pristine Ru(0001) compared to a-SiO2 with a surface OH density of 4.1 per nm², initial uptake of pentakis(dimethylamido)tantalum after the inhibitor (dimethylamino)trimethylsilane (100 Pa; a full layer wherever it stays), precursor pressure at the surface 10 Pa
functional: transition-state theory on rev-vdW-DF2//r2SCAN+rVV10 (no better than guessing on published processes)
remark: this method missed its lab check on sticking probabilities; first steps on ideal surfaces, not a film's selectivity; one patch of a glass that a learned potential made; the slab has a lower form; this approach missed its lab check on selectivity; uptake on Ru(0001) may be too high; uptake on SiO2 may be too high
log10(R_Ru(0001)/R_SiO2) for uptake at 150 °C: 31.0
log10(R_Ru(0001)/R_SiO2) for uptake at 250 °C: 24.7